hexagonal Ga1 In1 S3 in #169; DFT (r2SCAN); heat of formation: -0.80 eV per atom
orthorhombic BiB3O6; HSE06+D3; heat of formation: -2.26 eV per atom
monoclinic La1 Ni8 P2 in #12; DFT (r2SCAN); heat of formation: -0.49 eV per atom
orthorhombic Hf1 O6 Ta1 Y1 in #33; hybrid DFT (HSE06); heat of formation: -3.46 eV per atom
Hg6SiAs2Te2F6 in P3m1; r2SCAN+rVV10; heat of formation: -1.43 eV per atom
tetragonal Al2 Hf2 Os3 in #139; DFT (r2SCAN); heat of formation: -0.74 eV per atom
monoclinic Ag1 Au1 Na1 O4 Ta1 in #13; hybrid DFT (HSE06); heat of formation: -1.70 eV per atom
tetragonal Al2 Ga6 Ti3 Zn1 in #123; DFT (r2SCAN); heat of formation: -0.38 eV per atom
orthorhombic Au1 W2 in #67; OFR2; heat of formation: 0.17 eV per atom
trigonal In3 N7 Sn2 Zn2 in #143; r2SCAN+rVV10; heat of formation: -0.09 eV per atom
orthorhombic La1 Ni1 O4 Sr1 in #63; DFT (r2SCAN); heat of formation: -2.65 eV per atom
orthorhombic ordered HfSn0.5Si0.5 in #51; DFT (r2SCAN); heat of formation: -0.47 eV per atom
trigonal Li1 P3 Sn1 Th1 in #164; r2SCAN+rVV10; heat of formation: -0.71 eV per atom
As2O5 in P41212; r2SCAN+rVV10; heat of formation: -1.26 eV per atom [experiment: As2O5 (P212121): formation enthalpy -221.1 kcal/mol (298 K)]
CaAlRhO4 in Pnma; DFT (r2SCAN); heat of formation: -2.45 eV per atom
trigonal K1 Na1 O7 Tl2 V2 in #143; DFT (r2SCAN); heat of formation: -2.17 eV per atom
tetragonal Ag1 Mg2 Rh1 Sb2 in #111; r2SCAN+rVV10; heat of formation: -0.37 eV per atom
orthorhombic Ge1 O3 Pd1 in #62; DFT (r2SCAN); heat of formation: -1.14 eV per atom
tetragonal La1 O3 Sr2 in #139; r2SCAN+rVV10; heat of formation: -3.03 eV per atom
cubic Al1 O6 Sc3 in #206; DFT (r2SCAN); heat of formation: -3.66 eV per atom
TaNbV16N18 in P-6m2; DFT (PBEsol); heat of formation: -1.35 eV per atom
cubic Al1 Cu1 Se8 Zn6 in #216; r2SCAN+rVV10; heat of formation: -0.78 eV per atom
CsGaSe2-mC16; r2SCAN+rVV10; heat of formation: -1.16 eV per atom
Y2Zr4C3N3 in P-3m1; DFT (r2SCAN); heat of formation: -1.51 eV per atom
CaSn2S3 in P-3m1; r2SCAN+rVV10; heat of formation: -1.08 eV per atom
VFeB6 in P63/mmc; DFT (r2SCAN); heat of formation: -0.16 eV per atom
tetragonal Si1 Ta2 in #140; DFT (PBEsol); heat of formation: -0.61 eV per atom [experiment: formation enthalpy -125.5 kJ/mol (298 K)]
monoclinic Al2 N4 Pb4 Y1 Zr8 in #6; DFT (PBEsol); heat of formation: -0.99 eV per atom
rhombohedral Ca1 F6 Hg1 Rb2 in #146; DFT (r2SCAN); heat of formation: -2.90 eV per atom
tetragonal Ir1 Zr3 in #123; DFT (r2SCAN); heat of formation: -0.47 eV per atom
hexagonal Hf2 In1 N3 Sc2 in #194; DFT (r2SCAN); heat of formation: -1.65 eV per atom
NaLuI4 in P2/c; hybrid DFT (HSE06); heat of formation: -1.46 eV per atom